Simulation summary

With PBE0-D3(BJ) on r2SCAN+rVV10 geometries, we obtain for the reaction Si-O + H2O → Si-OH + H-O of one molecule with one Si-O bond in Al2SiO5 with an amorphous structure (one representative site, d(Si–O) = 1.6 Å, ∠Si–O–Si = 137°, attacked Si bound to 4 O, leaving O to 2 Si) (remark: a learned potential made the glass) a calculated band gap at Γ of the host cell before the molecule is added of 6.47 eV and a calculated E_g(Γ) of the cell in the reactant complex of 6.45 eV.

Calculations on a B-for-Sr substitution in cubic SrTiO3 with DD-RSH-CAM yield a nearest-neighbour distance d_NN of B (neighbour: O), charge +1 of 1.36 Å, a boron displacement from the lattice site in the +1 charge state of 1.71 Å, a nearest-neighbour distance d_NN of B (neighbour: O), charge 0 of 1.36 Å and a boron displacement from the lattice site in the 0 charge state of 1.71 Å.

With RPBE//r2SCAN+rVV10, we obtain for the reaction SiH4(g) + H* → SiH3* + H2(g) (exchange with a surface group; the molecule's Si atom gives one of its own H atoms to the leaving group, and takes the surface's) at a surface Si atom at a step's edge on H-terminated 4H-SiC(000-1) with bilayer steps (2.62 nm² supercell) (remark: not checked against measurements) an adsorption energy before reaction, E(adsorbed) − E(separated) of 0.13 eV, an energy change on going from the separated reactants to the separated products of 0.52 eV, a reaction energy from separated reactants to adsorbed products, before desorption of 0.52 eV and an energy required to desorb the gaseous product of 0.00 eV.

With DD-RSH-CAM, we obtain for the Ag interstitial in CuAu-ordered GaAlAs2 [P-4m2] (atomically ordered alloy) (remark: a lower state may be missing; the guest may have taken a host atom's site; less sure for a partly filled d or f shell; this method missed its lab check) a (-1/+1) charge transition level above the VBM of 1.67 eV and a (-1/+1) charge transition level below the CBM of 0.36 eV.

Calculations on a complex of a Ge-for-Ga substitution and a N monovacancy in GaN (charge 0, atom: Ge with 3 N at 1.98 Å, part of the defect) with HSE06 ΔSCF on r2SCAN geometries (remark: such values missed their lab check) yield a Ge 2p core-level binding energy shift relative to substitutional Ge on the Ga site in charge state +1 of -2.03 eV.

Calculations on an O atom (neighbours Ga at 1.83 Å (which has 4 O), Ga at 1.88 Å (3 O), Ga at 1.90 Å (4 O); 3.08 Å from the defect) at an O vacancy holding one H (charge 0; as H on metal; the missing O was bonded to 3 Ga; nearest metals Ga at 1.9 Å, Ga at 1.9 Å, Ga at 2.0 Å, Ga at 3.3 Å and Ga at 3.3 Å) in amorphous InGaZnO_x (In/Ga/Zn molar ratio 1/3/2) with HSE06 on r2SCAN geometries (remark: a learned potential made the glass; it may ionize in a larger cell; this form is never the stable one in HSE06) yield a s-orbital spin population in the atom's PAW sphere of 0.009 electrons and a spin-up minus spin-down p occupancy of the atom's PAW sphere of 0.038 electrons.

Calculations on the gas-phase dissociative electron attachment e⁻ + nPrNH2 → CH3CH2CHNH2⁻ + H (parent molecule: propylamine) with r2SCAN-D4//ωB97X-D3(BJ) (remark: not checked against measurements) yield a 0 K thermochemical limit for the reaction of 4.10 eV.

Calculations on a Zn atom (bonded to 4 O; 3.64 Å from the defect) at an O vacancy (charge 0; the missing O was bonded to 2 In and 1 Ga; nearest metals Ga at 1.7 Å, In at 2.0 Å, In at 2.5 Å, Zn at 2.9 Å and In at 3.0 Å) in a-InGaZnO4 obtained at a quenching rate of 270 K ps⁻¹ with r2SCAN meta-GGA (remark: not checked against measurements; a learned potential made the glass; with the core hole its sign may differ) yield a Zn 1s binding energy shift in the initial-state approximation, relative to the Zn mean in the pristine film of 0.72 eV and an initial-state Zn 1s core-level binding energy shift relative to the same atom in the defect-free structure of 0.08 eV.

Calculations on O_i in a-In2O3 (site that forms a peroxide in charge state 0, with O–In bond lengths of 2.13 and 2.32 Å for one O and 2.18, 2.20 and 2.47 Å for the other) with HSE06 (relaxed in HSE06) (remark: a learned potential made the glass; not checked against measurements, and a related check on crystals missed; one site in one model) yield an effective electron correlation energy (U) of 0.23 eV.

Calculations on the gas-phase reaction ZnCl(OiPr) → ZnCl(OH) + propene with transition-state theory on ωB97M(2)//PBE0-D3(BJ) (remark: not checked against measurements) yield a log10 k_uni (s⁻¹) in the high-pressure limit at 200 °C of -13.6, a log10 k_uni (s⁻¹) in the high-pressure limit at 300 °C of -8.7 and a log10 k_uni (s⁻¹) in the high-pressure limit at 400 °C of -5.3.

Calculations on gaseous MoF5(NCO) (name: pentafluoro(isocyanato)molybdenum) with ωB97X-D3(BJ) yield an energy of zero-point vibrations of 0.709 eV.

Calculations on the elementary step cyclo[C(C(C)(CH2))CCHC(CH2)CHCH]* -> cyclo[C(C(C)(CH2))CCC(CH2)CHCH]* + H* on the Ru(10-15) surface with optB88-vdW//rev-vdW-DF2 (remark: the same calculation in rev-vdW-DF2 missed its lab check) yield an activation energy from the adsorbed reactant of 0.51 eV.